## methyl-terminated amorphous SiO$_2$ with residual OH (2.8 Si-CH$_3$ and 1.4 OH per nm²), a model of SiOCH, NH3 adsorbed on a full inhibitor layer of (dimethylamino)trimethylsilane (bound by SiMe3(NMe2) + H* → SiC3H9* + C2H7N; 0.7 per nm²), 1.45 nm² periodic slab model
transition-state theory on r2SCAN+rVV10 results
remark: this method missed its lab check on layers' densities and losses; one patch of a glass that a learned potential made; the slab may have a lower form
Arrhenius E$_{des}$ for intact molecular desorption at 250 °C: 0.25 eV
lg(A/s⁻¹) for desorption of the undissociated molecule, T = 250 °C: 14.1
log10 of the molecular desorption rate constant in s⁻¹ at 150 °C: 11.1
log10 of the molecular desorption rate constant in s⁻¹ at 250 °C: 11.7
log10 of the molecular desorption rate constant in s⁻¹ at 350 °C: 12.0
log10 of the molecular desorption rate constant in s⁻¹ at 450 °C: 12.3

## CHNH$_2$ on the Al-terminated (110) surface of Al$_3$Ti
rev-vdW-DF2 results
sum of net atomic Bader charges over the adsorbate: -1.41 e
work function shift on adsorption at 1 adsorbate per 1.4 nm²: -0.44 eV
top harmonic vibrational frequency of the adsorbed species: 3345 1/cm

## Si-decorated (21$\bar{3}$1) twin boundary in hcp Ru, solute coverage of one atom per 0.93 nm²
r2SCAN meta-GGA results
remark: not checked against measurements; the host has moments that may be an artifact
segregation energy to the free surface, referenced to a substitutional solute in bulk Ru, without solute migration to another surface site after cleavage (negative favours segregation): -1.27 eV

## the Si adatom on Si-terminated C54 TiSi2(011), top atoms shifted to the lowest form found in the cut's own cell, with a the shortest axis and c the longest
PBEsol + transition-state theory with r2SCAN vibrations results
remark: the same calculation in r2SCAN missed its lab check on pure metals' adatoms; its lowest form is Si vacancy plus 2 × Si adatom; a lower path may exist; this form of the face wouldn't be stable in equilibrium
log10 of the surface-defect hopping diffusivity in cm²/s at 300 °C, parallel to [$\bar{1}$00]: -8.8

## dissociation of surface-bound cyclo[C(CH$_2$CH$_3$)(SiI$_3$)CHCHCHCH] into cyclo[C(CH$_2$CH$_3$)(SiI$_2$)CHCHCHCH]* and I* on CoSi$_2$(111) terminated by Si
r2SCAN+rVV10//rev-vdW-DF2 results
remark: not checked against measurements
ΔE$_{rxn}$ (species adsorbed separately): -1.90 eV

## rhombohedral LaNi$_2$Si [R$\bar{3}$m, rhombohedral]
r2SCAN + Boltzmann transport with electron-phonon scattering results
remark: this method missed its lab check on Hall coefficients for a constant mean free path; so anisotropic that a polycrystal's value can lie far from the mean
normal Hall coefficient at 295 K (low field along a, negative for n-type conduction): 2.47 ×10⁻¹⁰ m³/C
ordinary Hall coefficient R$_0$ in the low-field limit (T = 295 K, H ∥ c, negative for electrons): 2.73 ×10⁻¹⁰ m³/C
orientationally averaged weak-field ordinary Hall coefficient at 295 K: 2.56 ×10⁻¹⁰ m³/C
phonon-limited μ$_H$ at 295 K (from directional averages): 16 cm²/(V s)

## H-covered Si(001)-2×1, with one Ge atom just under the site, reaction GeH4(g) + H* → GeH3* + H2(g) (exchange with a surface group; the molecule's Ge atom gives one of its own H atoms to the leaving group, and takes the surface's) at a surface Si atom, 2.36 nm² cell
transition-state theory on HSE06-D3(BJ)//r2SCAN+rVV10 results
remark: not checked against measurements; a lower path may exist
log10(rate/s⁻¹) per free site from the gas at 1 Torr, 400 °C: -9.2
log10(rate/s⁻¹) per free site from the gas at 1 Torr, 600 °C: -5.9
log10(rate/s⁻¹) per free site from the gas at 1 Torr, 800 °C: -3.8
log10(rate/s⁻¹) per free site from the gas at 1 Torr, 1000 °C: -2.3
log10 of the surface reaction rate constant in s⁻¹, starting from the adsorbed state, at 400 °C: -2.1
log10 of the surface reaction rate constant in s⁻¹, starting from the adsorbed state, at 600 °C: 1.5

## gaseous CoF(NH2)⁻, anion of: amidofluorocobalt
ωB97M-V//ωB97X-D3(BJ) results
spin multiplicity of the ground state: 3

## gaseous NbMe5, name: pentamethylniobium
binary-encounter-Bethe (BEB) theory on Hartree-Fock orbitals with an ωB97M-V threshold results
remark: not checked against measurements; Hartree-Fock's electronic state may differ from DFT's
total ionization cross section at an incident electron energy of 70 eV: 20.6 Å²
total ionization cross section at an incident electron energy of 100 eV: 19.9 Å²
total ionization cross section at an incident electron energy of 200 eV: 15.6 Å²
total ionization cross section at an incident electron energy of 500 eV: 9.02 Å²
total ionization cross section at an incident electron energy of 1000 eV: 5.44 Å²

## gaseous Mo(C2H4)(CO)5⁺, doublet, cation of: pentacarbonyl(ethylene)molybdenum
ωB97X-D3(BJ) results
q$_{Hirshfeld}$(Mo): 0.35 e
q$_{Hirshfeld}$(C2H4): 0.15 e
lowest CO ligand charge (Hirshfeld): 0.05 e
highest Hirshfeld charge on any carbonyl ligand: 0.13 e
Hirshfeld ρ$_s$(Mo): 0.70
Hirshfeld spin population on the ethylene ligand: 0.03

## an isolated pair of neutral P and Te atoms, lowest electronic state found, relative to the separate atoms
scalar-relativistic r2SCAN results
remark: not checked against measurements
potential energy of interaction with the atoms 2 Å apart: -2.284 eV
potential energy of interaction with the atoms 2.2 Å apart: -3.170 eV

## ZnInGaO4 [R3m], Fe on Ga's site, ordered model, neutral, 5 unpaired electrons, 1e20 defects/cm³, 300 K, relaxation-time approximation
r2SCAN + T-matrix and Boltzmann transport results
remark: this method missed its lab check; leaves out scattering by the defect's spin or reorientation; the real, disordered material conducts heat much less well
frequency up to which the spectral thermal conductivity integrates to 50% of κ$_{lat}$: 1.8 THz
Λ$_{ph}$ at 50% cumulative κ$_{ph}$: 170 nm

## overlayer of CH$_3$O on Si-terminated NiSi$_2$(111), periodic surface cell of 1.15 square nanometres
rev-vdW-DF2 results
remark: not checked against measurements; the surface itself rearranges; at best metastable in rev-vdW-DF2; may be far too high, as forms that rebuild the surface were set aside
integral formation energy per adsorbate at 12.2 nm⁻² coverage, vs. CH$_4$(g), H$_2$O(g) and H$_2$(g): 0.78 eV

## a-In-Ga-Zn-O (In:Ga:Zn = 1:3:2) containing an H_i defect, mean of 3 sites, metal coordination of the hydroxyl O: 1 Ga + 2 Zn
HSE06 hybrid DFT results
remark: a learned potential made the glass; not checked against measurements
lowest single-hop barrier for proton transfer to another O, charge +1: 0.73 eV

## ScNi2In [Fm-3m], r2SCAN structure
HSE06 hybrid DFT results
⟨v$_F$⟩: 7.10 ×10⁵ m/s

## amorphous Ga-Zn-O with Ga:Zn = 2:1, O atom (bonded to 3 Ga; 2.91 Å from the defect) at an O vacancy (charge 0; the missing O was bonded to 3 Ga; nearest metals Ga at 1.4 Å, Ga at 1.6 Å, Ga at 2.3 Å, Ga at 3.4 Å and Zn at 3.4 Å)
r2SCAN meta-GGA results
remark: such values missed their lab check; a learned potential made the glass
NQCC C_Q for ¹⁷O: 5.25 MHz
electric field gradient asymmetry parameter: 0.88

## β-Si$_3$N$_4$(0001) with NH$_2$ and NH coverages of 6.0 and 6.0 nm⁻², band of the N-H stretch of hydrogen-bonded NH bonded to two Si (one mode per cell) at the reacting site after the step N-H* + SiMe3Cl → N-SiMe3* + HCl, slab model with a cell area of 1.5 nm²
r2SCAN+rVV10 results
remark: not checked against measurements; the product may have lower forms
absolute IR intensity A per cell (E-field perpendicular to the surface): 58 km/mol

## hexagonal ZnO (P63mc) in which Zr substitutes for 2.08% of the Zn (dopant concentration 8.8×10²⁰ cm⁻³), without spin-orbit coupling, periodic arrangement of neutral dopant atoms, undoped bulk r2SCAN cell dimensions
r2SCAN meta-GGA results
remark: the same calculation in HSE06 missed its lab check
theoretical Δ(E$_C$ − E$_V$) of the pristine host with the same density n of jellium-compensated electrons: -0.037 eV
optical band gap widening (undoped host, same electron concentration, jellium background): 1.621 eV
m*$_{opt}$ (undoped host + jellium, same electron concentration): 0.522 m₀
unscreened plasma energy E$_p$ of the undoped host with an equal conduction-electron density on a uniform positive background: 2.16 eV

## (114)[1$\bar{1}$0] symmetric tilt grain boundary in C11b MoSi$_2$
PBEsol + Landauer transport results
remark: the same calculation in r2SCAN missed its lab check on pure metals' clean boundaries; sensitive to the cell, as the crystal has few channels
area-specific resistance: 6.14 fΩ m²
mean reflection coefficient for electrons: 48.5 %
Landauer conductance per unit cross-sectional area: 0.07910 ×10¹⁵ S/m²

## gaseous HfCl3(thf), name: trichloro(tetrahydrofuran)hafnium
ωB97M-V//ωB97X-D3(BJ) results
remark: not checked against measurements
adiabatic ionization potential: 5.35 eV

## gas-phase reaction SiH2Br2 + NH3 → SiHBr2(NH2) + H2
transition-state theory on r2SCAN-D4//PBE0-D3(BJ) results
remark: not checked against measurements; the barrier from the reactants' complex may be much higher
common logarithm of the pseudo-unimolecular rate constant in s⁻¹ at 200 °C with the co-reactant at 100 Pa: -11.5
common logarithm of the pseudo-unimolecular rate constant in s⁻¹ at 300 °C with the co-reactant at 100 Pa: -9.0
common logarithm of the pseudo-unimolecular rate constant in s⁻¹ at 400 °C with the co-reactant at 100 Pa: -7.2

## P substituting for Si at the coincidence interface of Si-terminated CoSi2(111) with N-terminated WC-type TaN(0001), most stable site, one solute atom per 0.86 nm², matched at 7:12 surface cells, rotated by 10.9°, TaN strained by -2.2% and -2.2%
r2SCAN meta-GGA results
remark: an idealized interface, with no sites tried inside the TaN; a lower structure may exist; the clean interface may be only metastable
shortest P–Co interatomic distance involving the solute: 2.15 Å
shortest P–Si interatomic distance involving the solute: 2.52 Å
net atomic charge of the P solute (Bader): -0.43 e
Voronoi volume of the P solute: 13.1 Å^3

## clean silicon (100) surface with p(2×2) ordering of buckled dimers, reaction GeCl4 → GeCl3* + Cl*, 1.18 nm² periodic slab model
r2SCAN+rVV10 results
remark: not checked against measurements
reaction energy before product desorption, relative to the separated reactants: -3.24 eV

## InGaZnO$_4$ (R3m) doped with titanium to 4.9×10²⁰ atoms/cm³ (4% of the gallium sites), Ga and Zn ordered into separate layers, periodic impurities in the neutral charge state, lattice vectors from r2SCAN before doping, SOC off
r2SCAN meta-GGA results
remark: the same calculation in HSE06 missed its lab check
optical band gap widening of the undoped host with the same number of electrons in the rigid-band model: 0.794 eV
electron effective mass from the plasma frequency (undoped host, rigid bands, same n): 0.354 m₀
unscreened plasma frequency ħω_p (rigid-band model of the undoped host, same electron density): 1.38 eV

## hydrogenated a-SiC containing 42 atom % H (Si$_{40}$C$_{44}$H$_{60}$ supercell), reaction Si-Si + H2O → Si-OH + H-Si of one molecule with one Si-Si bond, at one 2.4 Å Si–Si bond selected for a low-lying TS, attacked centre linked to 3 C and 1 Si, leaving centre to 3 C and 1 Si with its back bonds at 96°, 101° and 118° to that bond
r2SCAN+rVV10 results
remark: the glass is a bond-switching model
ΔE$_{ZPE}$ (free gas + empty glass → pre-reactive complex): 0.04 eV
ZPE(products) − ZPE(free reactant molecule) − ZPE(empty glass): 0.08 eV

## CH$_3$CHCH_ads → CH$_3$CCH_ads + H_ads on aluminum-terminated theta-phase CuAl$_2$(001)
harmonic transition-state theory on rev-vdW-DF2 results
remark: this method missed its lab check on barriers
base-10 logarithm of the forward reaction rate constant in s⁻¹ at 200 °C: 3.4
base-10 logarithm of the forward reaction rate constant in s⁻¹ at 300 °C: 5.2
base-10 logarithm of the forward reaction rate constant in s⁻¹ at 400 °C: 6.4
log10 of the reverse rate coefficient in s⁻¹ per surface site at 300 °C, for unit coverages of the reacting species: 8.7

## the gas-phase reaction W(CO)5(PEt3) → W(CO)4(PEt3) + CO
PBE0-D3(BJ) results
remark: this method missed its lab check
BDE_298: 199.5 kJ mol⁻¹
molar reaction entropy Δ_rS_m at 298 K and 1 bar: 160 J/(mol K)

## an O vacancy with added 2 F near the interface of amorphous Al2O3 on amorphous InGaZnO4, 2.4 Å into the amorphous InGaZnO4 from interface 1
r2SCAN meta-GGA results
remark: one site in one model; a nearby site is lower; a lower state of another sort isn't counted; a lower structure may be missing; not checked against measurements
total energy gain from adding 2 free F atoms, with the Fermi level at the top of the valence band of amorphous InGaZnO$_4$: 6.86 eV
passivation energy gain relative to 2 free F atoms (positive = bound), for a midgap Fermi level in a-InGaZnO$_4$: 8.37 eV
total binding energy with respect to 2 isolated F atoms (positive = stable), Fermi level at the a-InGaZnO$_4$ conduction band edge: 9.88 eV

## clean W(110) surface, Si2Cl6 adsorbed on a full inhibitor layer of aniline (bound by aniline → C6H6N* + ½ H2; 2.0 per nm²), lateral cell area 1.48 nm², under 10 Pa of gas
transition-state theory on r2SCAN+rVV10 results
remark: not checked against measurements; with estimated vibrations
log10(θ) at adsorption-desorption equilibrium for the intact molecule, 400 °C, reactions ignored: 0.0

## reaction Ta(N(CH3)2)5(g) + 3 AlH3(N(CH3)3)(g) → Al3Ta(s) + 3 N(CH3)3(g) + 5 CH3NCH2(g) + 7 H2(g)
r2SCAN+rVV10//rev-vdW-DF2 results
remark: this method missed its lab check, putting depositions too far uphill
ΔE$_{rxn}$ (electronic): 6.44 eV
ΔG$_{rxn}$ (200 °C, each gas at 1 bar): -1.83 eV
ΔG$_{rxn}$ (300 °C, each gas at 1 bar): -3.33 eV
ΔG$_{rxn}$ (400 °C, each gas at 1 bar): -4.85 eV

## gas-phase reaction NbBr$_5$ + N$_2$H$_4$ → Nb(NH$_2$NH)Br$_4$ + HBr
PW6B95-D3(BJ)//ωB97X-D3(BJ) results
remark: the same calculation in ωB97M-V missed its lab check on activation energies
singlet TS enthalpy at 298 K with respect to the isolated reactants (step 2 of 2): -41.4 kJ mol⁻¹

## the gas-phase ligand exchange RhCp(CO)2 + AlCl3 → RhCl(CO)2 + AlCpCl2
transition-state theory with Eckart tunneling on PBE0-D3(BJ)//ωB97X-D3(BJ) results
remark: not checked against measurements; in ωB97M-V at 300 °C it's limited by the products' separation, so only an upper bound
log₁₀ of the second-order rate constant (cm³ molecule⁻¹ s⁻¹) in the infinite-pressure limit at 100 °C: -28.2
log₁₀ of the second-order rate constant (cm³ molecule⁻¹ s⁻¹) in the infinite-pressure limit at 200 °C: -23.9
log₁₀ of the second-order rate constant (cm³ molecule⁻¹ s⁻¹) in the infinite-pressure limit at 300 °C: -21.2
log₁₀ of the second-order rate constant (cm³ molecule⁻¹ s⁻¹) in the infinite-pressure limit at 400 °C: -19.2